Simulation summary

* kappa-Hf9Re4Co: DFT (r2SCAN) net moment 0.00 μB/atom
* trigonal Ag4PbSnTe4 (P-3m1, #164): HSEsol net moment 0.00 μB/atom